Simulation summary

orthorhombic BaYAgSe₃ (barium yttrium silver selenide) (Cmcm), (130) facet by r²SCAN+rVV10 → ionization potential 4.47 eV
monoclinic Bi₄B₆O₁₅ (C2/c), (001) facet by r²SCAN+rVV10 → ionization potential 6.97 eV
Mg4Nb2O9 (P-3c1), (0001) surface by DFT (r2SCAN) → ionization potential 5.71 eV
Y2Be2SiO7 (P-421m), (100) surface by DFT (LDA) → ionization potential 6.08 eV
orthorhombic InB₃O₆ (Ibam), (011) facet by DFT (r2SCAN) → ionization potential 8.49 eV
monazite holmium phosphate, (110) facet by DFT (r2SCAN) (remark: 4f levels left out) → ionization potential 7.50 eV
orthorhombic LiSi₂N₃ (Cmc2₁), (110) facet by r²SCAN+rVV10 → ionization potential 5.70 eV
monoclinic In₄TiO₈ (indium titanium oxide) (C2/m), (20-1) facet by DFT (r2SCAN) → ionization potential 7.54 eV
LaFeTeO6 (P312), (2-1-12) surface by DFT (r2SCAN) → ionization potential 5.75 eV
tetragonal CaCdSe₂ (calcium cadmium selenide) (P-4m2), (100) facet by r²SCAN+rVV10 → ionization potential 5.90 eV
monoclinic ZrSnF₆ (zirconium tin fluoride) (P2/c), (010) facet by r²SCAN+rVV10 → ionization potential 6.45 eV
Rb2Sn2O3 (R-3m), (0001) surface by r²SCAN+rVV10 → ionization potential 2.76 eV
orthorhombic CsCu₅S₃, (001) facet by DFT (r2SCAN) → ionization potential 2.18 eV
orthorhombic Bi₃TaO₇ (bismuth tantalum oxide) (C222₁), (010) facet by DFT (r2SCAN) → ionization potential 5.26 eV
tetragonal MgHgZn₂S₄ (magnesium mercury zinc sulfide) (I-42m), (102) facet by DFT (r2SCAN) → ionization potential 6.32 eV
tetragonal NaTl₃Se₄ (sodium thallium selenide) (P4/mcc), (110) facet by r²SCAN+rVV10 → ionization potential 4.78 eV
monoclinic Ge₂Te₃ (C2/m), (001) facet by r²SCAN+rVV10 → ionization potential 5.40 eV
beta-dicalcium silicate (P2₁/c), (100) facet by DFT (r2SCAN) → ionization potential 6.10 eV
orthorhombic La₂SiO₄Se (Pbcm), (100) facet by DFT (r2SCAN) → ionization potential 5.72 eV
tetragonal Ba₃SiO₅ (tribarium silicate) (I4/mcm), (100) facet by r²SCAN+rVV10 → ionization potential 3.48 eV
orthorhombic MgIn₂GeN₄ (Pmn2₁), (110) facet by DFT (r2SCAN) → ionization potential 4.98 eV
tetragonal Hg₃BeSe₄ (mercury beryllium selenide) (I-42m), (001) facet by DFT (r2SCAN) → ionization potential 5.52 eV
triclinic copper tungstate, (001) facet by r²SCAN+U+rVV10 → ionization potential 7.35 eV
orthorhombic Mg₂ZnS₃ (magnesium zinc sulfide) (Cmc2₁), (110) facet by DFT (r2SCAN) → ionization potential 6.73 eV
GeSiTe3 (C2/c), (001) surface by r²SCAN+rVV10 → ionization potential 5.43 eV
rhombohedral Bi₂GeS₄ (R-3m), (0001) facet by r²SCAN+rVV10 → ionization potential 6.25 eV
monoclinic CuAlP₂S₆ (C2), (001) facet by r²SCAN+rVV10 → ionization potential 5.68 eV
orthorhombic Mg₃ZnTe₄ (magnesium zinc telluride) (Pmn2₁), (010) facet by r²SCAN+rVV10 → ionization potential 5.98 eV
tetragonal Sr₃Ga₂O₆ (strontium gallium oxide) (I4/mmm), (001) facet by r²SCAN+rVV10 → ionization potential 4.32 eV
rhombohedral Al₂CO (aluminum monoxycarbide) (R-3m), (01-12) facet by DFT (r2SCAN) → ionization potential 3.36 eV
monoclinic MgAl(HAsO₄)(AsO₄)·2H₂O (P2₁), (10-2) facet by r²SCAN+rVV10 → ionization potential 7.53 eV
triclinic KAlSi₃O₈ (P-1), (-111) facet by DFT (r2SCAN) → ionization potential 6.03 eV